Calculated properties

Crystal & Symmetry & System & Method & Remark & Ionization energy [eV] \\
\hline
hexagonal lanthana(0001) & P3̄m1 & 18.1 Å film & PBEsol & - & 5.5 \\
Pb2TeS & P4/mmm & (110) surface, 6.3 Å film & rev-vdW-DF2 & - & 4.5 \\
beryllium chloride (BeCl₂) & P3̄m1 & freestanding sheet, 2 layers & rSCAN & - & 8.0 \\
antifluorite sodium telluride(110) & - & 15.5 Å film & HSE06@PBE & - & 5.2 \\
BiInSe₃ & R3m & freestanding sheet, 2 layers & PBE+D3(BJ) & doubtful & 6.0 \\
zircon (ZrSiO₄) & - & (110) face, 4.6 Å film & LDA & - & 8.1 \\
Ge4Te3Se & - & sheet & LDA & - & 4.3 \\
CuPt-ordered GaAlAs2 & R3m & (11-20) surface, 16.0 Å film & optB88-vdW & - & 5.3 \\
HgMg₃S₂Se₂(112̄0) & P3m1 & 8.3 Å film & r2SCAN & - & 6.3 \\
Mg₃SSeTe(112̄0) & P3m1 & 6.4 Å film & HSE06@PBE & - & 6.1 \\
w-boron nitride(112̄0) & - & 7.6 Å film & HSE06@PBE & - & 7.5 \\
KNaLi2Te2 & Pmma & (110) surface, 7.0 Å film & PBEsol & - & 4.5 \\